At the r2SCAN level, Cu2Mg6La (space group #123) shows a unscreened plasma energy of free electrons of 5.56 eV, a least unscreened plasma energy over polarisations of 4.64 eV, a lowest plasmon of 11.12 eV, a plasmonic quality −ε1/ε2 at 633 nm of 1.0, a sunlight absorbed by an opaque piece of 22 % and a daylight through a 10 nm film of 23 %.

At the r2SCAN level, In3AuPt2Sc3 (space group #189) shows a unscreened plasma energy of free electrons of 3.72 eV, a least unscreened plasma energy over polarisations of 2.29 eV, a lowest plasmon of 11.72 eV, a plasmonic quality −ε1/ε2 at 633 nm of 0.01, a sunlight absorbed by an opaque piece of 44 % and a daylight through a 10 nm film of 21 %.

According to r2SCAN, Ga2Rh3Y (space group #191) has a unscreened plasma energy of free electrons of 4.98 eV, a least unscreened plasma energy over polarisations of 2.87 eV, a lowest plasmon of 13.47 eV, a plasmonic quality −ε1/ε2 at 633 nm of 0.23, a sunlight absorbed by an opaque piece of 36 % and a daylight through a 10 nm film of 26 %.

At the r2SCAN level, Al5Sr5Ge (space group #187) shows a unscreened plasma energy of free electrons of 2.45 eV, a least unscreened plasma energy over polarisations of 2.36 eV, a lowest plasmon of 11.53 eV, a sunlight absorbed by an opaque piece of 46 %, a daylight through a 10 nm film of 24 % and a width of hyperbolic range of 0.00 eV.

At the r2SCAN level, InAgPdZr (space group #216) shows a unscreened plasma energy of free electrons of 3.86 eV, a lowest plasmon of 12.70 eV, an interband onset of 0.33 eV, a sunlight absorbed by an opaque piece of 50 %, a daylight through a 10 nm film of 35 % and a mean interband ε2 from 800 to 2500 nm of 26.

According to r2SCAN, LaSn3 (space group P63/mmc) has a unscreened plasma energy of free electrons of 5.42 eV, a least unscreened plasma energy over polarisations of 4.23 eV, a lowest plasmon of 12.79 eV, a plasmonic quality −ε1/ε2 at 633 nm of 0.48, a sunlight absorbed by an opaque piece of 31 % and a daylight through a 10 nm film of 19 %.

At the r2SCAN level, Ga2IrSr8 (space group #12) shows a unscreened plasma energy of free electrons of 1.71 eV, a least unscreened plasma energy over polarisations of 1.34 eV, a lowest plasmon of 9.52 eV, a plasmonic quality −ε1/ε2 at 633 nm of 0.19, a sunlight absorbed by an opaque piece of 48 % and a daylight through a 10 nm film of 35 %.

At the r2SCAN level, AlMg4Sc5 (space group #123) shows a unscreened plasma energy of free electrons of 3.20 eV, a least unscreened plasma energy over polarisations of 2.92 eV, a lowest plasmon of 12.38 eV, a plasmonic quality −ε1/ε2 at 633 nm of 0.18, a sunlight absorbed by an opaque piece of 41 % and a daylight through a 10 nm film of 27 %.

According to r2SCAN, Rh2MgSc (space group #123) has a unscreened plasma energy of free electrons of 5.60 eV, a least unscreened plasma energy over polarisations of 5.47 eV, a lowest plasmon of 9.51 eV, a plasmonic quality −ε1/ε2 at 633 nm of 0.04, a sunlight absorbed by an opaque piece of 40 % and a daylight through a 10 nm film of 27 %.

At the r2SCAN level, Sn2Ga3In (space group #65) shows a unscreened plasma energy of free electrons of 10.16 eV, a least unscreened plasma energy over polarisations of 9.98 eV, a lowest plasmon of 13.00 eV, a plasmonic quality −ε1/ε2 at 633 nm of 2.0, a sunlight absorbed by an opaque piece of 10 % and a daylight through a 10 nm film of 10 %.

At the r2SCAN level, In3CuCa (space group #107) shows a unscreened plasma energy of free electrons of 5.96 eV, a least unscreened plasma energy over polarisations of 5.53 eV, a lowest plasmon of 11.43 eV, a plasmonic quality −ε1/ε2 at 633 nm of 0.21, a sunlight absorbed by an opaque piece of 37 % and a daylight through a 10 nm film of 18 %.

According to r2SCAN, Ga4InRhY (space group #123) has a unscreened plasma energy of free electrons of 5.02 eV, a least unscreened plasma energy over polarisations of 4.23 eV, a lowest plasmon of 13.87 eV, a sunlight absorbed by an opaque piece of 41 %, a daylight through a 10 nm film of 20 % and a width of hyperbolic range of 0.00 eV.

At the r2SCAN level, Ru2ZrGa (space group P4/mmm) shows a unscreened plasma energy of free electrons of 4.83 eV, a least unscreened plasma energy over polarisations of 4.54 eV, a lowest plasmon of 15.93 eV, a sunlight absorbed by an opaque piece of 48 %, a daylight through a 10 nm film of 20 % and a width of hyperbolic range of 0.00 eV.

According to r2SCAN, MoNb15 (space group #65) has a unscreened plasma energy of free electrons of 7.21 eV, a least unscreened plasma energy over polarisations of 6.66 eV, a lowest plasmon of 10.71 eV, a plasmonic quality −ε1/ε2 at 633 nm of 0.12, a sunlight absorbed by an opaque piece of 31 % and a daylight through a 10 nm film of 20 %.

At the r2SCAN level, ThNbC2 (space group Pnma) shows a unscreened plasma energy of free electrons of 2.81 eV, a least unscreened plasma energy over polarisations of 2.25 eV, a lowest plasmon of 15.99 eV, a sunlight absorbed by an opaque piece of 53 %, a daylight through a 10 nm film of 30 % and a width of hyperbolic range of 0.00 eV.

According to r2SCAN, PtCo2Se4 (space group #227) has a unscreened plasma energy of free electrons of 2.96 eV, a lowest plasmon of 5.06 eV, a sunlight absorbed by an opaque piece of 49 %, a daylight through a 10 nm film of 24 % and a mean interband ε2 from 800 to 2500 nm of 22.

According to r²SCAN+rVV10, Y6Sb3As2Te (space group #12) has a unscreened plasma energy of free electrons of 3.09 eV, a least unscreened plasma energy over polarisations of 2.92 eV, a lowest plasmon of 0.83 eV, a width of clear window above plasmon of 0.19 eV, a sunlight absorbed by an opaque piece of 63 % and a daylight through a 10 nm film of 38 %.

At the r2SCAN level, In2AgY3 (space group #123) shows a unscreened plasma energy of free electrons of 3.38 eV, a least unscreened plasma energy over polarisations of 3.13 eV, a lowest plasmon of 12.13 eV, a plasmonic quality −ε1/ε2 at 633 nm of 0.03, a sunlight absorbed by an opaque piece of 44 % and a daylight through a 10 nm film of 22 %.

According to r2SCAN, Ti4YN6 (space group #63) has a unscreened plasma energy of free electrons of 2.51 eV, a least unscreened plasma energy over polarisations of 1.15 eV, a lowest plasmon of 12.62 eV, a sunlight absorbed by an opaque piece of 65 %, a daylight through a 10 nm film of 57 % and a width of hyperbolic range of 0.43 eV.

According to r2SCAN, Sc8As4S3 (space group #12) has a unscreened plasma energy of free electrons of 2.94 eV, a least unscreened plasma energy over polarisations of 2.80 eV, a lowest plasmon of 18.09 eV, a sunlight absorbed by an opaque piece of 57 %, a daylight through a 10 nm film of 49 % and a width of hyperbolic range of 0.00 eV.

At the r2SCAN level, Bi3GaHf2 (space group #115) shows a unscreened plasma energy of free electrons of 3.92 eV, a least unscreened plasma energy over polarisations of 2.52 eV, a lowest plasmon of 14.68 eV, a sunlight absorbed by an opaque piece of 47 %, a daylight through a 10 nm film of 20 % and a width of hyperbolic range of 0.00 eV.

At the r2SCAN level, Sc6C2Se3S (space group #12) shows a unscreened plasma energy of free electrons of 3.50 eV, a least unscreened plasma energy over polarisations of 2.43 eV, a lowest plasmon of 1.28 eV, a width of clear window above plasmon of 0.00 eV, a sunlight absorbed by an opaque piece of 64 % and a daylight through a 10 nm film of 46 %.

According to r²SCAN+rVV10, Ba3RhBi (space group Pm-3m) has a unscreened plasma energy of free electrons of 1.99 eV, a lowest plasmon of 8.03 eV, a sunlight absorbed by an opaque piece of 56 %, a daylight through a 10 nm film of 31 % and a mean interband ε2 from 800 to 2500 nm of 13.

At the r2SCAN level, Sn4Pd2Sr3 (space group #12) shows a unscreened plasma energy of free electrons of 2.35 eV, a least unscreened plasma energy over polarisations of 2.02 eV, a lowest plasmon of 11.99 eV, a sunlight absorbed by an opaque piece of 48 %, a daylight through a 10 nm film of 21 % and a width of hyperbolic range of 0.00 eV.

According to r2SCAN, Pt4MgLa (space group #216) has a unscreened plasma energy of free electrons of 4.37 eV, a lowest plasmon of 12.54 eV, a sunlight absorbed by an opaque piece of 41 %, a daylight through a 10 nm film of 24 % and a mean interband ε2 from 800 to 2500 nm of 38.

At the r2SCAN level, Pd6ScY (space group #123) shows a unscreened plasma energy of free electrons of 4.54 eV, a lowest plasmon of 9.09 eV, a sunlight absorbed by an opaque piece of 49 %, a daylight through a 10 nm film of 14 %, a width of hyperbolic range of 0.00 eV and a mean interband ε2 from 800 to 2500 nm of 7.5.

At the r2SCAN level, NiMnCaAs2 (space group #119) shows a unscreened plasma energy of free electrons of 3.51 eV, a least unscreened plasma energy over polarisations of 3.30 eV, a lowest plasmon of 16.40 eV, a sunlight absorbed by an opaque piece of 53 %, a daylight through a 10 nm film of 40 % and a width of hyperbolic range of 0.00 eV.

According to r²SCAN+rVV10, SnCaP (space group #129) has a unscreened plasma energy of free electrons of 4.49 eV, a least unscreened plasma energy over polarisations of 1.85 eV, a lowest plasmon of 1.76 eV, a width of clear window above plasmon of 0.00 eV, a sunlight absorbed by an opaque piece of 53 % and a daylight through a 10 nm film of 44 %.

At the r2SCAN level, VBi6O12 (space group #148) shows a unscreened plasma energy of free electrons of 1.61 eV, a least unscreened plasma energy over polarisations of 0.94 eV, a lowest plasmon of 10.60 eV, a sunlight absorbed by an opaque piece of 75 %, a daylight through a 10 nm film of 50 % and a width of hyperbolic range of 0.14 eV.

At the r2SCAN level, Fe15Si (space group #221) shows a unscreened plasma energy of free electrons of 4.56 eV, a lowest plasmon of 17.32 eV, a plasmonic quality −ε1/ε2 at 633 nm of 0.11, a sunlight absorbed by an opaque piece of 38 %, a daylight through a 10 nm film of 25 % and a mean interband ε2 from 800 to 2500 nm of 41.

According to r2SCAN, MnGe (space group P6/mmm) has a unscreened plasma energy of free electrons of 4.50 eV, a least unscreened plasma energy over polarisations of 3.22 eV, a lowest plasmon of 18.32 eV, a sunlight absorbed by an opaque piece of 46 %, a daylight through a 10 nm film of 23 % and a width of hyperbolic range of 0.00 eV.

At the r2SCAN level, AlNiCu2 (space group #59) shows a unscreened plasma energy of free electrons of 6.81 eV, a least unscreened plasma energy over polarisations of 6.07 eV, a lowest plasmon of 16.44 eV, a plasmonic quality −ε1/ε2 at 633 nm of 0.71, a sunlight absorbed by an opaque piece of 31 % and a daylight through a 10 nm film of 32 %.